amorphous phase of In-Ga-Zn-O with 1:2:1 cation stoichiometry, nearest metal to an H on metal at interstitial H (charge -1)
functional: r²SCAN ΔSCF
remark: not checked against measurements; a learned potential made the glass; without the cell's charged background, about 0.2 eV higher per unit of positive charge; most sites include a lasting rearrangement of the glass; most sites probably have a lower form
Ga 2p core-level shift (CLS) averaged over 5 Ga sites and referenced to the mean Ga binding energy in the defect-free film: -0.39 eV
Ga 2p BE shift vs. the defect-free film's Ga mean (lowest of 5 Ga sites): -0.61 eV
Ga 2p BE shift vs. the defect-free film's Ga mean (highest of 5 sites occupied by Ga): 0.14 eV
Zn 2p core-level shift (CLS) averaged over 8 Zn sites and referenced to the mean Zn binding energy in the defect-free film: -0.04 eV
Zn 2p BE shift vs. the defect-free film's Zn mean (lowest of 8 Zn sites): -0.47 eV
Zn 2p BE shift vs. the defect-free film's Zn mean (highest of 8 sites occupied by Zn): 0.28 eV

amorphous InGaZnO4 cooled from the melt at 270 K/ps, Ga atom (neighbours O at 1.80, 1.83 and 1.90 Å; H at 1.64 Å; nearest metal Zn at 3.07 Å; 1.64 Å from the defect) at an O vacancy holding two H (charge +2; as one H on metal and a hydroxyl; the missing O was bonded to 2 Ga and 1 Zn; nearest metals Ga at 1.8 Å, Zn at 1.9 Å, Ga at 2.4 Å, In at 2.8 Å and Zn at 3.6 Å)
functional: LAK ΔSCF on r²SCAN geometries
remark: not checked against measurements; a learned potential made the glass; includes a lasting rearrangement of the glass; without the cell's charged background, about 0.2 eV higher per unit of positive charge
Ga 2p binding energy relative to the average for gallium in the defect-free film: 0.26 eV

β-gallia [C2/m], interstitial C, charge 0, on the O site with 3 Ga at 1.84 to 1.94 Å, atom: Ga with 1 C at 1.97 Å and 5 O at 1.97 to 2.23 Å, 2.0 Å from the defect
functional: HSE06 ΔSCF on r²SCAN geometries
remark: such values missed their lab check, which had only other elements
gallium 2p core-electron binding energy minus its value at the same site in the defect-free lattice: -0.43 eV
Ga 2p core-level shift with respect to the site-averaged pristine bulk value: -0.48 eV

amorphous In-Ga oxide (In:Ga = 1:1), Ga atom (neighbours O at 1.82, 1.85 and 1.86 Å; H at 1.60 Å; nearest metal Ga at 3.05 Å; 1.6 Å from the defect) at interstitial H (charge -1; as H on metal; nearest metals Ga at 1.6 Å, In at 1.9 Å, Ga at 2.7 Å, In at 2.9 Å and Ga at 3.0 Å)
functional: LAK ΔSCF on r²SCAN geometries
remark: not checked against measurements; a learned potential made the glass; usually not the lowest form at this charge; without the cell's charged background, about 0.2 eV higher per unit of positive charge
Ga 2p binding energy relative to the average for gallium in the defect-free film: -0.17 eV

amorphous phase of In-Ga-Zn-O with 1:3:2 cation stoichiometry, Ga atom (with a share of the trapped electrons; neighbours O at 1.91, 1.92 and 1.95 Å; nearest metal Zn at 2.37 Å; 2.94 Å from the defect) at interstitial H (charge -1; as a hydroxyl; nearest metals Ga at 2.3 Å, Zn at 2.5 Å, Ga at 2.8 Å, Zn at 2.8 Å and Ga at 2.9 Å)
functional: HSE06 ΔSCF on r²SCAN geometries
remark: not checked against measurements; a learned potential made the glass; metals trap two of the electrons, and in HSE06 such forms are almost never as stable as charge +1; without the cell's charged background, about 0.2 eV higher per unit of positive charge
Ga 2p binding energy relative to the average for gallium in the defect-free film: -0.91 eV

amorphous phase of In-Ga-Zn-O with 2:2:1 cation stoichiometry, Ga atom (neighbours O at 1.83, 1.86, 1.86 and 1.86 Å; nearest metal Zn at 2.87 Å; 2.44 Å from the defect) at interstitial H (charge +1; as a hydroxyl; nearest metals Ga at 2.4 Å, In at 2.5 Å, Zn at 2.8 Å, Ga at 2.9 Å and In at 3.4 Å)
functional: r²SCAN ΔSCF
remark: not checked against measurements; a learned potential made the glass; without the cell's charged background, about 0.2 eV higher per unit of positive charge
Ga 2p binding energy relative to the average for gallium in the defect-free film: 0.72 eV

non-crystalline Ga-Zn oxide of metal composition Ga:Zn = 1:2, Ga atom (with a share of the trapped electrons; neighbours O at 1.85, 1.91 and 1.99 Å; nearest metal Ga at 2.42 Å; 1.72 Å from the defect) at an O vacancy (charge 0; the missing O was bonded to 2 Ga and 2 Zn; nearest metals Ga at 1.6 Å, Ga at 1.7 Å, Zn at 2.6 Å, Zn at 2.8 Å and Zn at 3.3 Å)
functional: r²SCAN ΔSCF
remark: not checked against measurements; a learned potential made the glass; includes a lasting rearrangement of the glass
Ga 2p binding energy relative to the average for gallium in the defect-free film: -0.24 eV

amorphous phase of In-Ga-Zn-O with 2:3:1 cation stoichiometry, Ga atom (neighbours O at 1.84, 1.90 and 1.91 Å; H at 1.53 Å; nearest metal Ga at 2.87 Å; 1.53 Å from the defect) at an O vacancy holding one H (charge -1; as H on metal; the missing O was bonded to 1 In, 2 Ga and 1 Zn; nearest metals Zn at 1.5 Å, Ga at 1.8 Å, Ga at 2.1 Å, Zn at 2.6 Å and In at 3.6 Å)
functional: HSE06 ΔSCF on r²SCAN geometries
remark: not checked against measurements; a learned potential made the glass; metals trap two of the electrons, and in HSE06 such forms are almost never as stable as charge +1; without the cell's charged background, about 0.2 eV higher per unit of positive charge
Ga 2p binding energy relative to the average for gallium in the defect-free film: -0.05 eV

amorphous In-Ga oxide (In:Ga = 1:5), Ga atom (neighbours O at 1.86, 1.87 and 1.89 Å; H at 1.64 Å; nearest metal Ga at 3.22 Å; 1.64 Å from the defect) at an O vacancy holding two H (charge +2; as one H on metal and a hydroxyl; the missing O was bonded to 1 In and 3 Ga; nearest metals Ga at 1.9 Å, Ga at 2.2 Å, Ga at 2.3 Å, In at 2.5 Å and Ga at 3.6 Å)
functional: r²SCAN ΔSCF
remark: not checked against measurements; a learned potential made the glass; without the cell's charged background, about 0.2 eV higher per unit of positive charge
Ga 2p binding energy relative to the average for gallium in the defect-free film: 0.49 eV

wurtzite GaN [P63mc], P on N's site next to interstitial F, charge -1, atom: Ga with 3 N at 1.94 Å and 1 P at 2.15 Å, 2.2 Å from the defect
functional: r²SCAN ΔSCF
remark: such values missed their lab check, which had only other elements
Ga 2p binding energy shift with respect to the pristine bulk: -0.57 eV
initial-state term of ΔEB(Ga 2p) (defective minus perfect crystal): -0.30 eV
ΔEB(Ga 2p) due to final-state effects (vs. the pristine host): -0.27 eV

amorphous In-Ga-Zn oxide (In:Ga:Zn = 1:1:4), nearest metal to an H on metal at interstitial H (charge -1)
functional: HSE06 ΔSCF on r²SCAN geometries
remark: not checked against measurements; a learned potential made the glass; without the cell's charged background, about 0.2 eV higher per unit of positive charge; some sites include a lasting rearrangement of the glass; most sites probably have a lower form
Ga 2p core-level shift (CLS) averaged over 4 Ga sites and referenced to the mean Ga binding energy in the defect-free film: -0.14 eV
Ga 2p BE shift vs. the defect-free film's Ga mean (lowest of 4 Ga sites): -0.43 eV
Ga 2p BE shift vs. the defect-free film's Ga mean (highest of 4 sites occupied by Ga): 0.35 eV
Zn 2p core-level shift (CLS) averaged over 10 Zn sites and referenced to the mean Zn binding energy in the defect-free film: 0.20 eV
Zn 2p BE shift vs. the defect-free film's Zn mean (lowest of 10 Zn sites): 0.01 eV
Zn 2p BE shift vs. the defect-free film's Zn mean (highest of 10 sites occupied by Zn): 0.49 eV